Calculated properties

We ran r²SCAN on the W-Cl pair (W on Cu's site and Cl on Cu's site) in Cu in Fm-3m (108-site supercell) (remark: this method missed its lab check on indium's pairs in Cu and Ag) and found that its E_bind for the most energetically favourable geometry found (positive if bound) is 0.099 eV.
We ran RPBE on r2SCAN+rVV10 geometries on W (single atom) / free-standing 1L h-BN with tetravacancy (1 B + 3 adjacent atoms missing) (remark: the same calculation in r2SCAN+rVV10 missed its lab check) and found that its E_ads at the most favorable site, referenced to the isolated atom, positive for binding is 2.54 eV and its ΔE_min (ref. adatom on pristine sheet) is -2.66 eV.